Within PBEsol on HSE06 geometries, Mg on Ga's site with added H (charge 0; 4.3 Å into the amorphous InGaZnO4 from the interface; nearest its centre are O at 1.1 Å, H at 1.5 Å and Mg at 1.5 Å) in a stack of atomistic model 2 of the all-amorphous SiO2-on-InGaZnO4 stack (remark: atoms' shifts narrowly missed their lab check; one small model of the interface) is found to have an initial-state O 1s binding energy shift due to the defect, for a single atom 3.0 Å from the defect centre of 0.00 eV, an initial-state Zn 2p binding energy shift due to the defect, for a single atom 3.0 Å from the defect centre of 0.25 eV, a defect-induced chemical shift of the oxygen 1s binding energy (initial state, one atom, lower-valued of 2 environments at 3.2 Å from the defect centre) of -0.44 eV, an initial-state ΔBE(O 1s) due to the defect (single atom, higher ΔBE of 2 site types 3.2 Å from defect center) of -0.13 eV, an initial-state O 1s binding energy shift due to the defect, for a single atom 3.5 Å from the defect centre of -0.33 eV and an initial-state In 3d binding energy shift due to the defect, for a single atom 3.5 Å from the defect centre of 0.28 eV.
The reaction [C4H3N]H* + MoCl5 → [C4H3N]MoCl4* + HCl at a full inhibitor layer of pyrrole (bound by pyrrole → C4H4N* + ½ H2; 4.7 per nm²) on clean W(110) (10 Pa gas pressure, 1.48 nm² cell) was studied in transition-state theory on optB88-vdW//r2SCAN+rVV10 (remark: not checked against measurements; each molecule is taken to wait as the bound ion; the separated products may be too high; with estimated vibrations), where its Arrhenius activation energy for desorption of the gaseous product at 400 °C equals 0.40 eV and its log10(k_des/s⁻¹) of the gaseous product at 400 °C equals 13.0.
Within HSE06 on r2SCAN+rVV10 geometries, HfO2 in its polar orthorhombic Pca2₁ form with Ce replacing 12.5% of the cations, the dopants placed on neighbouring sites (Hf28Ce4O64 cell, zero applied stress, homogeneous P reversal with polar → spacer and spacer → polar layer transformation) (remark: not checked against measurements; may be too low, as this method's own top may lie elsewhere; another path to the same state is lower) is found to have a transition-state energy for polarization switching, relative to the initial polar state of 36.0 meV per formula unit.
Within RPBE//rev-vdW-DF2, the surface reaction COH* → CO* + H* on the Ni-terminated δ-Ni2Si(100) surface (axes b < a < c) (remark: not checked against measurements) is found to have a ΔE_r (each adsorbed species calculated separately) of -1.72 eV.
Within r2SCAN-D4/SMD//B3LYP-D4 with no outer waters, the aqueous conversion of [VO(C2HO4)(OH)(H2O)2]⁺ (distorted octahedral, singlet, ligand bound by 2 carboxyl O, protonated at carboxyl O) to [VO(C2HO4)(OH)(H2O)3]⁺ (octahedral, singlet, ligand bound by 1 carboxyl O, protonated at carboxyl O) (balanced by liquid water; ligand, in any protonation state: oxalate) (remark: not checked against measurements) is found to have a standard Gibbs energy change (ΔG°, 25 °C) of 18.0 kJ mol⁻¹.
monoclinic P21/c Hf0.5Zr0.5O2 (film constrained in plane to the (111) net of the polar phase, biaxially strained by -2%, own lowest-energy orientation, alloy modeled by one Hf16Zr16O64 SQS) was studied in DFT (LDA) (remark: not checked against measurements; the monoclinic phase is strongly distorted), where its mean strain-clamped static permittivity, electronic plus ionic equals 21.0, its static relative permittivity perpendicular to the film, strain fixed, long axis ~55° and twofold axis ~55° from the normal, normal in its acute angle equals 20.4, its tr(ε_∞)/3 equals 5.14, its smallest eigenvalue of the static ε_r tensor at zero strain change equals 16.2, its intermediate principal static dielectric constant at constant strain equals 20.5 and its largest principal static ε_r at constant strain equals 26.5.
gaseous Sc(Me-amd)3 (10 Pa in 100 Pa of N2, Me-amd: N,N'-dimethylacetamidinate) was studied in unimolecular rate theory on r2SCAN-D4//PBE0-D3(BJ) (remark: the same calculation in ωB97M-V missed its lab check on main-group rates), where its common logarithm of the upper bound to the total one-step unimolecular thermal decomposition rate in s⁻¹ at 100 °C equals -19.0, its common logarithm of the upper bound to the total one-step unimolecular thermal decomposition rate in s⁻¹ at 200 °C equals -11.3, its common logarithm of the upper bound to the total one-step unimolecular thermal decomposition rate in s⁻¹ at 300 °C equals -6.2, its common logarithm of the upper bound to the total one-step unimolecular thermal decomposition rate in s⁻¹ at 400 °C equals -2.5 and its lower-limit temperature for total one-step unimolecular decomposition at 0.01 s⁻¹ equals 415 °C.
wurtzite AlN alloyed with Mg and Ti at 16.7% and 16.7% of the cation sites, respectively ((0001) film, ε_xx = ε_yy = -3%, single SQS cell (Al32Mg8Ti8N48), single ferroelectric domain) was studied in r2SCAN+rVV10, where its clamped-ion piezoelectric constant e33 equals -0.73 C/m2, its piezoelectric tensor component e33, internal-displacement contribution equals 1.82 C/m2 and its elastic stiffness coefficient C33, clamped-ion contribution equals 457 GPa.
Within PBEsol on r2SCAN geometries, interstitially incorporated Na in amorphous ZnSnO3 (charge q = +1, average of all cells) (remark: not checked against measurements; a learned potential made the glass) is found to have an effective migration barrier over 10 Å, measured from the lowest site of 1.85 eV.
Within HSE06 on r2SCAN geometries, a Zn atom (bonded to 4 O; 2.89 Å from the defect) at an O vacancy holding one H (charge -1; as H on metal; the missing O was bonded to 1 Ga and 2 Zn; nearest metals Zn at 1.9 Å, Ga at 2.0 Å, Zn at 2.1 Å, Ga at 2.6 Å and Zn at 2.9 Å) in InGaZnO4 in the amorphous state (remark: such values missed their lab check; a learned potential made the glass; metals trap two of the electrons, and in HSE06 such forms are almost never as stable as charge +1; includes a lasting rearrangement of the glass) is found to have a zinc-67 quadrupolar coupling C_Q of -13.1 MHz.
the coincidence interface of Cu(111) with O-terminated α-Al2O3(0001) (13:4 surface unit cells, twist angle 13.9°, in-plane strain in Al2O3 of -4.2% and -4.2%) was studied in RPBE (remark: the same calculation in r2SCAN missed its lab check; an idealized interface; the partner is strained, as a thick film wouldn't be; the bare oxygen-rich face may have a lower form), where its work of separation with each face keeping its interfacial atoms equals 3.81 J/m^2.
Within PBE0-D3(BJ)//ωB97X-D3(BJ), gas-phase ion-pair production with cation rearrangement (e⁻ + ZnH(NiPr2) → ZnH⁻ + NiPr2⁺ + e⁻) (remark: not checked against measurements) is found to have a reaction threshold energy from thermochemistry at 0 K of 7.33 eV.
monoclinic P21/c Hf0.5Zr0.5O2 doped with 6.25% Ge on the cation sites (film constrained in plane to the (001) net of the polar phase, biaxially strained by -3%, own lowest-energy orientation, alloy modeled by one Hf15Zr15Ge2O64 SQS) was studied in DFT-r2SCAN (remark: not checked against measurements), where its mean strain-clamped static permittivity, electronic plus ionic equals 18.2, its out-of-plane static permittivity at fixed strain, long axis along the film normal and twofold axis in plane equals 15.5, its tr(ε_∞)/3 equals 4.71, its smallest eigenvalue of the static ε_r tensor at zero strain change equals 15.2, its intermediate principal static dielectric constant at constant strain equals 19.3 and its largest principal static ε_r at constant strain equals 20.1.
Within DFT-r2SCAN, N on O's site in amorphous In-Zn oxide (In:Zn = 1:5) (at an O site originally bonded to Zn at 1.94 Å, In at 2.09 Å, In at 2.25 Å, Fermi level at the conduction band minimum, against ½N2 and ½O2) (remark: a learned potential made the glass; not checked against measurements, and a related check on crystals missed; one site in one model; may include the glass's own relaxation) is found to have a formation energy at charge +1 of 4.39 eV and a formation energy at charge -1 of 4.11 eV.
The removal of one surface atom as H2O(g) on fluorinated rutile SnO2(110), with 4.7 terminal F and 4.7 bridging F per nm², after adsorbing 6.2 HF per nm² (1.29 nm² cell) was studied in r2SCAN+rVV10 (remark: not checked against measurements; a rebuilt layer, which a real surface needn't reach; an upper bound; sensitive to the slab's thickness), where its E_removal (easiest site found, any ligands from the surface) equals 1.66 eV.
Within LAK on r2SCAN geometries, an O atom (bonded to 2 In and 1 Zn; 3.00 Å from the defect) at an O vacancy (charge +2; the missing O was bonded to 1 In, 1 Ga and 1 Zn; nearest metals Zn at 2.3 Å, Ga at 2.7 Å, In at 3.0 Å, In at 3.1 Å and Ga at 3.4 Å) in amorphous indium gallium zinc oxide with an atomic ratio of In:Ga:Zn = 2:1:2 (remark: such values missed their lab check; a learned potential made the glass) is found to have a C_Q (e²qQ/h) of ¹⁷O of 5.06 MHz.